| Crystal | Symmetry | Case | Theory | Remark | Result |
|---|---|---|---|---|---|
| Ni2AgTe3 | P-3m1 | neutral native Ni interstitial (Ni_{i}), 36-atom supercell, elemental reference states | HSE06 | doubtful: it includes the strain energy of another functional's geometry | defect formation enthalpy ΔHf 0.27 eV |
| AuAsS4 | P-1 | - | HSE06+D3(BJ) | - | calculated maximum bandgap in the neighbourhood of the Fermi energy 1.925 eV; calculated energy gap between occupied and unoccupied states 1.925 eV |
| Ba2WMoO8 | I-4 | Cl dopant on an O site (Cl_{O}) (next to 1 W), substitution level 1/16 | DD-RSH-CAM | - | calculated energy gap between occupied and unoccupied states 3.474 eV; total spin magnetic moment of the cell 1 μ_B |
| Sr3PbTe4 | Pmmm | neutral Pb vacancy (V_{Pb}), periodic cell with 32 atoms | HSE06 | - | calculated maximum bandgap in the neighbourhood of the Fermi energy 1.594 eV; total spin magnetic moment of the cell 2 μ_B; largest atomic spin magnetic moment 0.374 μ_B |
| TaWMo2P4 | P3m1 | - | r2SCAN | - | N(E) within ~0.2 eV of EF 0.393 states/eV per atom |
| MoSi2-type Au2Al | - | Mn dopant on an Al site (Mn_{Al}), substitution level 1/9 | PBEsol | - | N(E) within ~0.4 eV of EF 0.254 states/eV per atom; spin polarisation in the vicinity of the Fermi level 3.71 %; total spin magnetic moment of the cell 3.874 μ_B; largest atomic spin magnetic moment 3.840 μ_B |
| BaCu4P2 | C2/m | As dopant on a P site (As_{P}), substitution level 1/10 | HSE06 | doubtful: it includes the strain energy of another functional's geometry | substitutional energy 0.14 eV |
| PdAuSn | I4mm | - | OFR2 | - | N(E) within ~0.2 eV of EF 0.374 states/eV per atom; mean Fermi speed 9.080 10⁵ m/s |
| MgScIr4Ga2 | P4/mmm | neutral Mg vacancy (V_{Mg}), periodic cell with 32 atoms | MS1 | - | N(E) within ~0.4 eV of EF 0.339 states/eV per atom |
| Li3ClI2 | Imm2 | Br substituting for I, 1 in 10 | PBEsol | - | substitutional energy -0.57 eV |
| Ti3VC2N2 | Cm | - | HSE06 | - | N(E) within ~0.2 eV of EF 0.325 states/eV per atom |
| K2AgCoH6 | P-3m1 | neutral native Co interstitial (Co_{i}), periodic cell with 30 atoms | MS-PBEl | - | total spin magnetic moment of the cell 3 μ_B; largest atomic spin magnetic moment 1.598 μ_B |
| A15 V3Pt | Pm-3n | - | r²SCAN+SOC | - | N(E) within ~0.4 eV of EF 1.138 states/eV per atom |
| Ca2SnSe4 | Pbam | (010)-oriented surface, 11.7-Å-thick slab | HSEsol | - | conduction band minimum below the vacuum level 4.34 eV |
| Mg2TaN3 | C2/c | (110)-oriented surface, 5.0-Å-thick slab | vdW-DF-C09 | doubtful: it includes the strain energy of another functional's geometry | specific surface energy 1.79 J/m^2 |
| K2NiO2 | I4/mmm | (110) surface, 8.3 Å film | LDA+U | - | VBM depth below vacuum 4.32 eV |
| PtCu4 | - | (001) film, about 7 Å thick, with Fe for the outermost Cu | HSEsol | - | net spin moment 1.38 μB/atom |
| AgTaO3 | P4/mbm | (100) surface, 5.5 Å film | mTASK | - | VBM depth below vacuum 5.58 eV |
| ScAg8Zn4 | C2/m | neutral Ag vacancy (V_{Ag}) (12-fold site), periodic cell with 26 atoms | TM | - | N(E) within ~0.4 eV of EF 0.436 states/eV per atom |
| Ta2Te3 | C2/m | isolated sheet, 2-layer slab | HISS | - | calculated band gap 0.00 eV |
| LiBeN | P21/c | Ge dopant on a N site (Ge_{N}), substitution level 1/16 | MS0 | doubtful | calculated maximum bandgap in the neighbourhood of the Fermi energy 1.353 eV |
| HfZr7N4 | P3m1 | - | r²SCAN+SOC | - | N(E) within ~0.4 eV of EF 0.702 states/eV per atom |
| ScIrAl2 | Cmcm | (001)-oriented surface, 10.5-Å-thick slab | r2SCAN | - | mean nearest-neighbor separation 2.525 Å; height difference between the highest and lowest nuclei in the film 9.603 Å; shortest interatomic distance d_min 2.425 Å |
| CaNiPN | P4/nmm | (100) surface, 5.4 Å film | r²SCAN+rVV10 | - | N(E) within ~0.2 eV of EF 0.329 states/eV per atom |